First-principles data

rhombohedral Sb₄S₃ in R3̄m, no. 166, (112̄6) surface plane | r²SCAN+rVV10 (remark: perhaps lowered by a distortion) | surface energy σ: 0.46 J m-2
LuSnO in P4/nmm, (001) surface | DFT-r2SCAN | surface energy σ: 1.16 J m-2
LiSH in Pcca, (101) surface | r²SCAN+rVV10 | surface energy σ: 0.29 J m-2
monoclinic LaYS₃ (lanthanum yttrium sulfide) in P2₁/m, no. 11, (001) surface plane | DFT-r2SCAN | surface energy σ: 0.68 J m-2
anti-ThCr2Si2-type Ce2BiO2 in I4/mmm, (101) surface | r²SCAN+rVV10 | surface energy σ: 1.00 J m-2
triclinic Y₁₇Ir₆AsO₃₆ in P1, no. 1, (120) surface plane | DFT-r2SCAN (remark: may be polar) | surface energy σ: 1.43 J m-2
TaSe3 in P21/m, (10-2) surface | r²SCAN+D4 | surface energy σ: 0.21 J m-2
orthorhombic LuCoB₄ (lutetium cobalt boride) in Pbam, no. 55, (101) surface plane, no spin | DFT-r2SCAN | surface energy σ: 2.62 J m-2
tetragonal Pt₅InSi (platinum indium silicide) in P4/mmm, no. 123, (111) surface plane | DFT-r2SCAN | surface energy σ: 1.71 J m-2
cubic In₃GaP₄ (indium gallium phosphide) in P4̄3m, no. 215, (310) surface plane | r²SCAN+rVV10 | surface energy σ: 1.05 J m-2
magnetoplumbite-type CaAl₁₂O₁₉, (101̄0) surface plane | DFT-r2SCAN | surface energy σ: 2.11 J m-2
monoclinic ZnNiGe₂O₆ in C2/c, no. 15, (221̄) surface plane | DFT-r2SCAN | surface energy σ: 1.09 J m-2
orthorhombic V₂₀GaSi₄C₇ in Cmm2, no. 35, (111) surface plane | DFT-r2SCAN | surface energy σ: 2.85 J m-2
tetragonal intermetallic VNi₂Ir in P4/mmm, no. 123, (001) surface plane, no spin | DFT-PBEsol | surface energy σ: 2.99 J m-2
monoclinic Bi₁₀Mo₃O₂₄ (bismuth molybdenum oxide) in C2, no. 5, (311̄) surface plane | DFT-r2SCAN | surface energy σ: 0.45 J m-2
LiTi2S4 in C2/m, (40-1) surface | DFT-r2SCAN | surface energy σ: 0.38 J m-2